First-principles data

We ran r2SCAN+rVV10 on initially bare Si0.5Ge0.5(100), with buckled dimers (p(2×2)), after adsorbing 13.1 F per nm² (surface unit cell of 1.23 nm²) (remark: a rebuilt layer, which a real surface needn't reach; from a provisional projection; one random arrangement of the alloy) and found that its average ICOHP per intact back bond to Ge or Si prior to modification, for surface Si subsequently coordinated by 2 added F is -5.60 eV and its bond-averaged ICOHP after surface treatment for the surviving backbonds to Ge and Si of a surface Si atom with 2 newly attached F is -5.85 eV.